Simulation summary

We ran rev-vdW-DF2 on CuBiNCl (No. 160) and found that its energy of formation is 0.13 eV/atom.

When titanium orthosilicate (No. 44) is calculated with r²SCAN, the energy of formation is -3.13 eV/atom.

We ran GGA-PBEsol on FePtNi6 (Fm-3m) and found that its energy of formation is -0.06 eV/atom.

We ran GGA-PBEsol on beta-MoB2 (R-3m) and found that its energy of formation is -0.49 eV/atom. In the lab, MoB2 (phase not stated) shows a formation enthalpy of -23 kcal/mol (298 K).

We ran LDA on the tantalum tin selenide TaSn2Se6 (No. 164) (remark: doubtful: it includes the strain energy of another functional's geometry) and found that its energy of formation is -0.45 eV/atom.

We ran PET-OMat-S (machine-learned potential) on ordered PbS0.5Te0.5 (No. 12) and found that its energy of formation is -0.39 eV/atom.

We ran r²SCAN+D3(BJ) on dicalcium nitride (No. 166) (remark: doubtful: it includes the strain energy of another functional's geometry) and found that its energy of formation is -0.94 eV/atom.

We ran SevenNet-0 (machine-learned potential) on RbZn2BO3Cl2 (No. 155) and found that its energy of formation is -1.90 eV/atom.

When the yttrium lutetium oxide YLuO3 (No. 140) is calculated with r²SCAN (remark: doubtful: it includes the strain energy of another functional's geometry), the energy of formation is -3.47 eV/atom.

We ran rev-vdW-DF2 on ordered PbS0.5Se0.5 (No. 123) and found that its energy of formation is -0.61 eV/atom.

When Zr4SeTe7 (P3m1) is calculated with rev-vdW-DF2, the energy of formation is -0.84 eV/atom.

We ran r²SCAN+D3(BJ) on rutile stannic oxide (No. 136) (remark: doubtful: it includes the strain energy of another functional's geometry) and found that its energy of formation is -2.01 eV/atom. When SnO2 (P42/mnm) is measured, the formation enthalpy is -577.6 kJ/mol, or -1.995 eV/atom (298 K).

We ran LDA on CuGaSe2 (P63/mmc) and found that its energy of formation is -0.17 eV/atom. In the lab, CuGaSe2 (I-42d) shows a formation enthalpy of -316.6 kJ/mol.

When ordered In0.75Sc0.25N (No. 6) is calculated with revPBE (remark: doubtful: it includes the strain energy of another functional's geometry), the energy of formation is -0.20 eV/atom.

We ran PET-OMat-S (machine-learned potential) on intermetallic WRh (No. 221) and found that its energy of formation is 0.39 eV/atom.

When HfSi7C4Ge4 (P3m1) is calculated with rev-vdW-DF2, the energy of formation is 0.13 eV/atom.